DFT results

PBE+D3(BJ) gives Ga3SeS2 (space group No. 12) a V/N of 23 A^3/atom.

DFT (PBEsol) predicts that Ge3Si3N8 (space group No. 6) ((100) biaxial strain, ε = -0.5%) has a V/N of 11 A^3/atom.

r2SCAN meta-GGA predicts that CaZn2N2 (space group No. 164) (fixed SrZn2N2 cell) has a harmonic average of the effective mass of holes over crystal directions of 0.246 m_0.

DFT (PBE) gives Pb3ZrTi2O9 (space group No. 99) a V/N of 14 A^3/atom.